We ran r2SCAN+rVV10 on LaAlBi2 (P6/mmm) and found that its 5d orbital population per La atom (occupied states) is 2.1, its occupied La 5d band center relative to the Fermi level is -2.11 eV, its 4f orbital population per La atom (occupied states) is 0.2, its occupied La 4f band center relative to the Fermi level is -1.24 eV, its 3p orbital population per Al atom (occupied states) is 2.0 and its 6s orbital population per Bi atom (occupied states) is 1.7. When cubic Y2PtZn (Fm-3m, cubic) is calculated with r2SCAN, the 4d orbital population per Y atom (occupied states) is 2.3, the occupied Y 4d band center relative to the Fermi level is -2.39 eV, the 5d orbital population per Pt atom (occupied states) is 9.0, the occupied Pt 5d band center relative to the Fermi level is -3.47 eV, the 3d orbital population per Zn atom (occupied states) is 9.9 and the occupied Zn 3d band center relative to the Fermi level is -7.49 eV. We ran r2SCAN on orthorhombic Mn5Co6As (Immm, orthorhombic) and found that its 4p orbital population per As atom (occupied states) is 3.8 and its occupied As 4p band center relative to the Fermi level is -5.40 eV. We ran r2SCAN on monoclinic RbEr(SeO3)Cl2 (P2_1/c, monoclinic) and found that its 4p orbital population per Rb atom (occupied states) is 6.0, its VBM-referenced center of mass of the occupied Rb 4p partial DOS is -8.37 eV, its 5d orbital population per Er atom (occupied states) is 1.2, its VBM-referenced center of mass of the occupied Er 5d partial DOS is -2.36 eV, its 4p orbital population per Se atom (occupied states) is 2.1 and its VBM-referenced center of mass of the occupied Se 4p partial DOS is -4.58 eV. We ran r2SCAN on hexagonal Hf3NiPd2Ga3 (P-6, hexagonal) and found that its 5d orbital population per Hf atom (occupied states) is 3.0, its occupied Hf 5d band center relative to the Fermi level is -2.64 eV, its 3d orbital population per Ni atom (occupied states) is 8.7, its occupied Ni 3d band center relative to the Fermi level is -2.55 eV, its 4d orbital population per Pd atom (occupied states) is 9.1 and its occupied Pd 4d band center relative to the Fermi level is -4.14 eV. We ran r2SCAN on CmNi2Pt3 (P6/mmm) and found that its 5d orbital population per Pt atom (occupied states) is 8.9 and its occupied Pt 5d band center relative to the Fermi level is -3.78 eV. We ran r2SCAN on monoclinic LaMnC2 (Cc, monoclinic) and found that its 2p orbital population per C atom (occupied states) is 3.2 and its occupied C 2p band center relative to the Fermi level is -4.68 eV. We ran r2SCAN on trigonal ZrTi3As2P2 (P3m1, trigonal) and found that its 4p orbital population per As atom (occupied states) is 3.8, its occupied As 4p band center relative to the Fermi level is -3.31 eV, its 3p orbital population per P atom (occupied states) is 3.8 and its occupied P 3p band center relative to the Fermi level is -4.12 eV. When monoclinic SrLaMnRuO6 (Pc, monoclinic) is calculated with r2SCAN+U, the 4d orbital population per Ru atom (occupied states) is 5.6, the VBM-referenced center of mass of the occupied Ru 4d partial DOS is -4.82 eV, the 2p orbital population per O atom (occupied states) is 5.0 and the VBM-referenced center of mass of the occupied O 2p partial DOS is -3.80 eV. When monoclinic La6RuIrAu2 (P2_1/c, monoclinic) is calculated with r2SCAN, the 5d orbital population per La atom (occupied states) is 2.1, the occupied La 5d band center relative to the Fermi level is -2.00 eV, the 4f orbital population per La atom (occupied states) is 0.2, the occupied La 4f band center relative to the Fermi level is -1.95 eV, the 4d orbital population per Ru atom (occupied states) is 7.4 and the occupied Ru 4d band center relative to the Fermi level is -2.14 eV. We ran r2SCAN on monoclinic Ca5Zn4 (P2_1/c, monoclinic) and found that its 3d orbital population per Zn atom (occupied states) is 10 and its occupied Zn 3d band center relative to the Fermi level is -7.32 eV. When CuMn3Cr8S16 (R3m) is calculated with r2SCAN, the 3p orbital population per S atom (occupied states) is 4.8 and the occupied S 3p band center relative to the Fermi level is -3.37 eV.